Computed values

trigonal CTi2 (space group R-3m, No. 166) by PBE -> formation energy per atom -0.69 eV/atom
Cr2MoN4Zr (space group P3m1, No. 156), ordered P3m1 structure with 6% unlike-atom pairs by LDA -> formation energy per atom -0.99 eV/atom
In2PSb (space group P4/mmm, No. 123) by PBEsol -> formation energy per atom 0.09 eV/atom
Mo2NbTe8Ti (space group Pmm2, No. 25) by PBE (remark: doubtful: it includes the strain energy of another functional's geometry) -> formation energy per atom -0.34 eV/atom